Computed values

| formula | space group | functional | result | experiment |
|---|---|---|---|---|
| Rb3P | #225 | DFT (r2SCAN) | calculated Eg 1.09 eV | - |
| KNaFeO(PO4) | Pbcm | DFT (r2SCAN) | magnetic moment 0.00 μ_B/atom | - |
| CsSnSbSe3 | #8 | r²SCAN+rVV10 | formation energy -0.68 eV/atom | - |
| K2ZnF4 | I-42m | r²SCAN+U | volumetric mass density 2.20 g/cm3 | - |
| LaNiSn3 | #221 | DFT (r2SCAN) | mean atomic volume 25.2 Å^3/atom | - |
| Na2Ag2SiS4 | #70 | r²SCAN+rVV10 | volumetric mass density 3.57 g/cm3; energy relative to competing phases 34 meV atom⁻¹; E_coh per atom 3.66 eV/atom | - |
| LaMg2Ni9 | #166 | DFT (PBEsol) | volumetric mass density 7.52 g/cm3; DOS(EF) 1.24 per eV per atom | density = 7.11 g/cm³ |
| K2UO4 | #139 | DFT (r2SCAN) | volumetric mass density 5.08 g/cm3; energy relative to competing phases -64 meV atom⁻¹; E_coh per atom 5.50 eV/atom | - |
| Cs3ZnH5 | #140 | DFT (r2SCAN) | magnetic moment 0.00 μ_B/atom | - |
| dolomite-type MgCd(CO3)2 | R-3 | G0W0@r²SCAN | calculated difference between the direct and fundamental G0W0 band gaps without excitonic effects 0.79 eV | - |
| V6Co5Ge5 | #82 | DFT (r2SCAN) | mean atomic volume 13.4 Å^3/atom | - |
| hexagonal delafossite YCuO2 | - | DFT (r2SCAN) | volumetric mass density 5.00 g/cm3; energy relative to competing phases 20 meV atom⁻¹; E_coh per atom 6.02 eV/atom | - |